SrAl4S7 in C2/c, -2% uniaxial strain along [010] by DD-RSH-CAM -> calculated band gap 4.78 eV